Simulation summary

## Y4RuIr (C2/c)
optB88-vdW results
density of states within about 0.4 eV of the Fermi level: 0.838 states/eV per atom

## ordered Hf<sub>0.5</sub>Ti<sub>0.5</sub>SSe (P2/m)
vdW-DF-C09 results
density of states within about 0.4 eV of the Fermi level: 0.195 states/eV per atom

## Sr3GaO (Pm-3m), neutral N interstitial, 40-atom cell
PBEsol+D3(BJ) results
density of states within about 0.4 eV of the Fermi level: 0.635 states/eV per atom

## W<sub>2</sub>MoO<sub>8</sub> (Amm2), vanadium incorporated on the W sublattice (7-fold site), 1 in 6
HSE06 results
remark: doubtful: the cell isn't fully relaxed
density of states within about 0.4 eV of the Fermi level: 0.142 states/eV per atom

## Sc<sub>3</sub>AsTe<sub>3</sub> (P2<sub>1</sub>/m), neutral Sc vacancy (next to 1 As and 5 Te), 28-atom cell
HSE06 results
density of states within about 0.4 eV of the Fermi level: 0.264 states/eV per atom

## Ta2Si (I4/mcm)
SCAN results
density of states within about 0.4 eV of the Fermi level: 0.550 states/eV per atom

## 1T-HfTe<sub>2</sub> (P-3m1), Ga incorporated on the Hf sublattice, 1 in 9
rev-vdW-DF2 results
density of states within about 0.4 eV of the Fermi level: 0.296 states/eV per atom

## ordered WMo<sub>2</sub>TiSe<sub>7.5</sub>S<sub>0.5</sub> (P1)
rev-vdW-DF2 results
density of states within about 0.4 eV of the Fermi level: 0.372 states/eV per atom